Q: What does r2SCAN+rVV10 give for Rb3Pd2Br7 in I4/mmm?
A: The V/N is 30.5 A^3/atom.

Task: estimate the r2SCAN+U result for Ca2Co(BO3)2 in C2/m.
Answer: V/N 10.4 A^3/atom

Task: estimate the DFT-r2SCAN result for MnNi6Pt5 in Cmmm.
Answer: V/N 13.0 A^3/atom

Q: What does DFT-r2SCAN give for Zr3NiN in Cmcm?
A: The V/N is 16.1 A^3/atom.

Q: What does DFT-r2SCAN give for RuRh5 in Cmmm?
A: The V/N is 13.7 A^3/atom.

Q: What does r2SCAN+U give for AuU(PO4)2 in C2/m?
A: The V/N is 17.9 A^3/atom.

Q: What does DFT-r2SCAN give for Zn3Ga2Sn in C2/m?
A: The V/N is 18.5 A^3/atom.

Q: What does DFT-r2SCAN give for cuspidine-type Gd4Ga2O9?
A: The V/N is 14.5 A^3/atom.

Q: What does DFT-r2SCAN give for LaNi2Al in R-3m?
A: The V/N is 18.4 A^3/atom.

Task: estimate the DFT-r2SCAN result for Ba2AgZn4Ga3 in P-4m2.
Answer: V/N 22.2 A^3/atom

Task: estimate the r2SCAN+rVV10 result for Rb4Co2S5 in P-1.
Answer: V/N 27.5 A^3/atom

Q: What does DFT-r2SCAN give for Sr4In2Ga in R-3m?
A: The V/N is 37.1 A^3/atom.